When an O atom (bonded to 3 In; 2.68 Å from the defect) at an O vacancy holding one H (charge +1; as H on metal; the missing O was bonded to 3 In and 1 Ga; nearest metals Ga at 1.9 Å, In at 2.5 Å, In at 2.5 Å, In at 2.6 Å and Ga at 3.3 Å) in amorphous InGaZnO4 with a low mass density of 5.53 g cm⁻³ is calculated with DFT-r2SCAN (remark: such values missed their lab check; a learned potential made the glass), the ¹⁷O NMR quadrupolar coupling parameter C_Q is 3.27 MHz and the η_Q is 0.13.